Simulation summary

## Zr2VSb (P4/mmm)
PET-OMat-S (machine-learned potential) results
ΔE$_{f}$: -0.26 eV/atom

## yttrium gold oxide YAu$_{3}$O$_{6}$ (C2/m)
r²SCAN results
B$_{0}$: 109 GPa

## WTa$_{5}$Al$_{2}$ intermetallic (P-4m2)
LDA results
remark: doubtful: it includes the strain energy of another functional's geometry
ΔE$_{f}$: -0.09 eV/atom

## Sc$_{3}$Cu$_{2}$Ag$_{3}$ intermetallic (P-62m)
SevenNet-l3i5 (machine-learned potential) results
ΔE$_{f}$: -0.27 eV/atom

## TiMn$_{2}$In intermetallic (P4/mmm)
PBEsol+DMFT results
theoretical energy gap: 0.00 eV

## cadmium selenide (Fm-3m), +1.8% shear, axes [110] and [001]
HSE results
elastic strain energy: 0.722 meV atom⁻¹
shearing stress (τ): 0.554 GPa

## calcium nickel aluminum germanide CaNiAl$_{4}$Ge$_{2}$ (R-3m)
GGA-PBEsol results
atomic volume: 18.6 Å3/atom

## Cd$_{3}$Hg$_{3}$S$_{4}$Te$_{2}$ (P3m1)
B3PW91 results
theoretical energy gap: 0.22 eV

## strontium ruthenium arsenide SrRuAs (P4/nmm)
rVV10 results
crystal density: 5.736 g cm⁻³
average nearest-neighbor distance ⟨d$_{NN}$⟩: 2.747 Å
cell parameter a: 4.216 Å
c lattice constant: 8.587 Å
mean distance d$_{avg}$ of the 8 nearest atoms from the Sr site: 3.318 Å

## yttrium cobalt arsenide YCo$_{2}$As$_{2}$ (I4/mmm)
GGA-PBEsol results
remark: doubtful
MAE (positive for easy axis): 0.080 meV atom⁻¹

## nickel boride NiB$_{4}$ (R-3m)
PET-OMat-S (machine-learned potential) results
Voigt–Reuss–Hill shear modulus: 153.9 GPa
Hill Young's modulus E$_{H}$: 380.6 GPa
C$_{11}$: 382.3 GPa
C$_{12}$: 122.8 GPa
C$_{13}$: 164.5 GPa
C$_{33}$: 542.1 GPa

## HfTiGe$_{2}$O$_{8}$ (Imm2), (001)-plane biaxial strain: +1.5%, cell clamped out of plane
HSE results
average nearest-neighbor distance ⟨d$_{NN}$⟩: 1.911 Å
distance from germanium to the closest atom in its first coordination shell: 1.868 Å
maximum distance from Ge to its first-shell neighbors: 2.049 Å

## titanium zirconium bismuth phosphide Ti$_{3}$ZrBi$_{2}$P$_{2}$ (P-6m2), P3m1 configuration, 23% heteroatomic pairs
r2SCAN-L results
remark: doubtful: it includes the strain energy of another functional's geometry
total energy with respect to the P3m1 configuration with 27% unlike-atom pairs: 1.679 meV atom⁻¹

## Cu$_{6}$InSn intermetallic (P-6m2), (0001)-plane biaxial strain: +1.5%, cell clamped out of plane
r²SCAN results
theoretical energy gap: 0.00 eV

## In$_{2}$AlNSb$_{2}$ (F222)
r²SCAN results
remark: doubtful: it includes the strain energy of another functional's geometry
ΔE$_{f}$: 0.32 eV/atom

## magnesium cadmium zinc sulfide Mg$_{2}$Cd$_{2}$ZnS$_{5}$ (P1), P1 configuration, 50% heteroatomic pairs
PET-OMAD-S+D3(BJ) (machine-learned potential) results
ΔE$_{f}$: -1.03 eV/atom